DFT results

Q: What does r²SCAN+rVV10 give for Nd3N2SeBr [Pnma]?
A: The mean Bader atomic volume of neodymium is 20.5 Å3, the mean Bader atomic volume of nitrogen is 17.4 Å3, the mean Bader atomic volume of selenium is 38.8 Å3 and the mean Bader atomic volume of bromine is 35.3 Å3.

Task: estimate the DFT-r2SCAN result for cesium uranate [I4/mmm].
Answer: mean Bader atomic volume of cesium 34.4 Å3, mean Bader atomic volume of uranium 14.3 Å3 and mean Bader atomic volume of oxygen 15.5 Å3

Q: What does DFT-r2SCAN give for Y5Pt2Au [I4/mcm]?
A: The mean Bader atomic volume of yttrium is 18.0 Å3, the mean Bader atomic volume of platinum is 33.1 Å3 and the mean Bader atomic volume of gold is 40.9 Å3.

Task: estimate the DFT-r2SCAN result for Y2Ir3Ge4 [Cmce].
Answer: mean Bader atomic volume of yttrium 14.6 Å3, mean Bader atomic volume of iridium 21.0 Å3 and mean Bader atomic volume of germanium 16.1 Å3

Q: What does r²SCAN+rVV10 give for La5Ru2Te2 [Cmce]?
A: The mean Bader atomic volume of lanthanum is 24.0 Å3, the mean Bader atomic volume of ruthenium is 28.9 Å3 and the mean Bader atomic volume of tellurium is 42.2 Å3.

Task: estimate the DFT-r2SCAN result for PdYF5 [P-1].
Answer: mean Bader atomic volume of yttrium 12.5 Å3, mean Bader atomic volume of palladium 20.0 Å3 and mean Bader atomic volume of fluorine 16.0 Å3

Q: What does r²SCAN+U give for CrNb2O6 [C2/m]?
A: The mean Bader atomic volume of chromium is 10.6 Å3, the mean Bader atomic volume of niobium is 9.5 Å3 and the mean Bader atomic volume of oxygen is 13.8 Å3.

Task: estimate the r²SCAN+rVV10 result for CH5Br3SZn [P1].
Answer: mean Bader atomic volume of zinc 13.4 Å3, mean Bader atomic volume of carbon 11.4 Å3, mean Bader atomic volume of hydrogen 5.9 Å3, mean Bader atomic volume of sulfur 22.2 Å3 and mean Bader atomic volume of bromine 37.8 Å3

Q: What does r²SCAN+rVV10 give for Ti2Cs5S6 [C2/c]?
A: The mean Bader atomic volume of cesium is 40.4 Å3, the mean Bader atomic volume of titanium is 10.9 Å3 and the mean Bader atomic volume of sulfur is 39.1 Å3.

Q: What does DFT-r2SCAN give for NbFeIrAl [F-43m]?
A: The mean Bader atomic volume of niobium is 12.7 Å3, the mean Bader atomic volume of iron is 13.6 Å3, the mean Bader atomic volume of iridium is 24.9 Å3 and the mean Bader atomic volume of aluminum is 6.3 Å3.

Q: What does r²SCAN+rVV10 give for PtBa6As2N [P21/c]?
A: The mean Bader atomic volume of barium is 31.0 Å3, the mean Bader atomic volume of platinum is 41.0 Å3, the mean Bader atomic volume of arsenic is 47.1 Å3 and the mean Bader atomic volume of nitrogen is 20.7 Å3.

Q: What does DFT-r2SCAN give for Ga2ZnCuSr2 [Ibam]?
A: The mean Bader atomic volume of strontium is 22.2 Å3, the mean Bader atomic volume of copper is 17.9 Å3, the mean Bader atomic volume of zinc is 19.0 Å3 and the mean Bader atomic volume of gallium is 30.9 Å3.

Q: What does DFT-r2SCAN give for LiSr2NH2 [Pnma]?
A: The mean Bader atomic volume of lithium is 4.3 Å3, the mean Bader atomic volume of strontium is 19.8 Å3, the mean Bader atomic volume of nitrogen is 23.8 Å3 and the mean Bader atomic volume of hydrogen is 16.4 Å3.

Task: estimate the r²SCAN+rVV10 result for MgNa2GeBr6 [R3].
Answer: mean Bader atomic volume of sodium 9.5 Å3, mean Bader atomic volume of magnesium 6.1 Å3, mean Bader atomic volume of germanium 17.9 Å3 and mean Bader atomic volume of bromine 38.6 Å3

Task: estimate the DFT-r2SCAN result for PtTaSi [P-62m].
Answer: mean Bader atomic volume of tantalum 13.8 Å3, mean Bader atomic volume of platinum 19.9 Å3 and mean Bader atomic volume of silicon 11.6 Å3

Q: What does DFT-r2SCAN give for SnNiTmLi [F-43m]?
A: The mean Bader atomic volume of lithium is 3.3 Å3, the mean Bader atomic volume of thulium is 16.2 Å3, the mean Bader atomic volume of nickel is 18.9 Å3 and the mean Bader atomic volume of tin is 28.5 Å3.

Q: What does DFT-r2SCAN give for Pt3TiSc2 [Immm]?
A: The mean Bader atomic volume of scandium is 10.6 Å3, the mean Bader atomic volume of titanium is 9.0 Å3 and the mean Bader atomic volume of platinum is 25.0 Å3.

Task: estimate the DFT-r2SCAN result for In3AuAg3O8 [P-1].
Answer: mean Bader atomic volume of silver 24.3 Å3, mean Bader atomic volume of gold 14.4 Å3, mean Bader atomic volume of indium 11.9 Å3 and mean Bader atomic volume of oxygen 13.7 Å3

Task: estimate the r²SCAN+rVV10 result for InCa3Cs4Cl12 [Im-3m].
Answer: mean Bader atomic volume of cesium 39.5 Å3, mean Bader atomic volume of calcium 12.6 Å3, mean Bader atomic volume of indium 18.1 Å3 and mean Bader atomic volume of chlorine 34.1 Å3

Task: estimate the DFT-r2SCAN result for InCo5Sc2B2 [P4/mbm].
Answer: mean Bader atomic volume of scandium 9.8 Å3, mean Bader atomic volume of cobalt 12.9 Å3, mean Bader atomic volume of indium 16.8 Å3 and mean Bader atomic volume of boron 8.5 Å3

Q: What does r²SCAN+rVV10 give for AcCeBa2Se4 [P2/m]?
A: The mean Bader atomic volume of barium is 28.4 Å3, the mean Bader atomic volume of cerium is 23.5 Å3, the mean Bader atomic volume of actinium is 27.0 Å3 and the mean Bader atomic volume of selenium is 37.5 Å3.

Q: What does DFT-r2SCAN give for PtZnAc2O6 [P21/c]?
A: The mean Bader atomic volume of zinc is 8.1 Å3, the mean Bader atomic volume of platinum is 12.0 Å3, the mean Bader atomic volume of actinium is 20.2 Å3 and the mean Bader atomic volume of oxygen is 11.8 Å3.

Q: What does r²SCAN+rVV10 give for ordered CdTe0.2S0.8 [R3m]?
A: The mean Bader atomic volume of cadmium is 21.3 Å3, the mean Bader atomic volume of tellurium is 39.8 Å3 and the mean Bader atomic volume of sulfur is 30.3 Å3.

Task: estimate the DFT-r2SCAN result for Hf2Cu2Ga [P4/mbm].
Answer: mean Bader atomic volume of hafnium 14.8 Å3, mean Bader atomic volume of copper 16.7 Å3 and mean Bader atomic volume of gallium 19.0 Å3